Computed values

crystal  symmetry  case  method  remark  isotropic ²⁹Si hyperfine parameter A_iso [MHz]  axial spin-dipolar term b of the ²⁹Si A-tensor (A∥ = a_iso + 2b) [MHz]
diamond cubic Si  Fd-3m  As on Si's site next to interstitial F, charge +1, spin 1/2, about Cs symmetry, nucleus: Si with 4 Si at 2.34 to 2.35 Å, 5.59 Å from the atom with the most spin  r²SCAN on HSE06 geometries  this charge is never the stable one; probably depends on the cell's size; the isotropic part lacks core polarization  -19.4  -1.20
4H-silicon carbide  -  vacancy-nitrogen pair (V_Si–N_C), 4H polytype, charge -1, spin 1, on the hexagonal site of C and the quasi-cubic site of Si, about Cs symmetry, nucleus: Si with 4 C at 1.82 to 1.90 Å, 1.82 Å from the atom with the most spin, mean of 2 alike, the higher in isotropic coupling's size of 2 such  PBEsol on HSE06 geometries  the isotropic part lacks core polarization  10.8  -0.34